Computed values

ZrTiO4 [No. 47] was studied in DFT-r2SCAN, where its cell volume per atom equals 11.7 Å³/atom.
Mg2TiSiO6 [No. 8] was studied in AM05, where its Hill shear modulus equals 61.35 GPa, its Young's modulus (Voigt–Reuss–Hill average) equals 155.7 GPa, its Poisson's ratio νH in the Hill approximation equals 0.269, its polycrystalline P-wave velocity equals 7.627 km s⁻¹ and its aggregate shear-wave velocity VS equals 4.290 km s⁻¹.
A sheet of GeS was studied in DFT-PBEsol, where its mean NN distance equals 2.375 Å, its out-of-plane distance between the outermost atoms equals 2.418 Å, its unit-cell edge length a equals 3.738 Å and its average distance from the S site to its 3 nearest neighbors equals 2.463 Å.
AuSbS2 [No. 156] (at 0.5 gigapascals) was studied in DFT-PBEsol, where its volume strain εV equals -0.989 %.
Within DFT-PBE, LaPb2TaO6 [C2/m] is found to have a cell volume per atom of 15.9 Å³/atom.
Within DFT-PBEsol, α-NaH2N [No. 70] is found to have a longest N bond length in the first coordination shell of 1.035 Å.
Zn2SeTe [No. 160] was studied in Stillinger-Weber (force field), where its cell volume per atom equals 25.6 Å³/atom.
Within DFT-HSE06, a sheet of GdYBr6 is found to have a net spin moment of 0.88 μB/atom.
In4GaAs2Sb3 [No. 160] was studied in PET-OMAD-S (machine-learned potential), where its bulk modulus B0 equals 45 GPa.
Within DFT-PBEsol, AlInGa4P4As2 [No. 8] (under biaxial strain of +2% in the (100) plane, other dimensions fixed) is found to have an electron effective mass of 0.07 m_0.
21R-SiC [R3m] (-0.75% uniaxial strain along [0001]) was studied in DFT-PBE, where its unit-cell edge length a equals 3.097 Å, its cell length c equals 52.74 Å, its density equals 3.191 g cm⁻³, its mean NN distance equals 1.889 Å, its minimum distance from C to its nearest neighbors equals 1.888 Å and its longest C bond length in the first coordination shell equals 1.895 Å. Experiment gives unstrained SiC (21R, R3m) a = 3.073, c = 52.78 Å. Experiment gives unstrained SiC (phase not stated) a density of 3.22 g/cm³ (298 K).
FeCoPd [No. 44] was studied in DFT-PBEsol, where its net spin moment equals 1.59 μB/atom.
Within DFT-PBEsol, Ga2Al3P2As3 [R3m] (+1% uniaxial strain along [1-100]) is found to have a unit-cell edge length a of 3.978 Å, a cell length c of 48.28 Å, a density of 3.844 g cm⁻³, a mean NN distance of 2.406 Å, a minimum distance from As to its nearest neighbors of 2.433 Å and a longest As bond length in the first coordination shell of 2.457 Å.
Within DFT-PBEsol, MgZn3S4 [No. 156] (-3.6% strain along [0001], no Poisson relaxation) (remark: without LO-TO splitting) is found to have a highest optical phonon frequency at Γ of 407 cm^-1.
MgZnO2 [No. 156] (under biaxial strain of -4.5% in the (0001) plane, other dimensions fixed) was studied in DFT-PBEsol (remark: without LO-TO splitting), where its highest optical phonon frequency at Γ equals 623 cm^-1.
ZrSn3S8 [No. 166] (under biaxial strain of +1.5% in the (0001) plane, other dimensions fixed) was studied in DFT-PBE, where its mean NN distance equals 2.611 Å, its minimum distance from S to its nearest neighbors equals 2.606 Å and its longest S bond length in the first coordination shell equals 2.618 Å.
Sc3InN4 [C2/m] was studied in DFT-PBEsol, where its unit-cell edge length a equals 10.55 Å, its b-axis lattice constant equals 3.202 Å, its cell length c equals 5.525 Å, its density equals 5.518 g cm⁻³, its mean NN distance equals 2.217 Å and its cell angle beta (conventional cell) equals 99.73 deg.
Cu5NiSn2 [Pmm2] (+1.6% uniaxial strain along [010], other dimensions held) was studied in SevenNet-0 (machine-learned potential), where its strain energy per atom equals 1.694 meV/atom and its uniaxial normal stress (compression negative) equals 2.317 GPa.
Within DFT-PBE, PtRhCo2 [No. 166] is found to have a formation energy of 0.02 eV/atom.
WTi2ReS8 [No. 187] (+1.6% isotropic strain within the (0001) plane) was studied in DFT-r2SCAN, where its net spin moment equals 0.07 μB/atom.
Sn2Si3Ge5 [No. 44] was studied in GFN1-xTB (tight binding) (remark: without LO-TO splitting), where its highest optical phonon frequency at Γ equals 351 cm^-1.
Within HSE06@PBE, tetragonal SrC2 (+3% strain along [110], no Poisson relaxation) is found to have a calculated minimum direct band gap of 3.775 eV.
Within DFT-PBE, ScInN2 [Pna21] is found to have a cell volume per atom of 15.2 Å³/atom.
Mn6SnGeC2 [P4/mmm] (+3% uniaxial strain along [001], other dimensions held) was studied in DFT-PBE, where its mean NN distance equals 2.091 Å, its minimum distance from Sn to its nearest neighbors equals 2.720 Å and its longest Sn bond length in the first coordination shell equals 2.873 Å.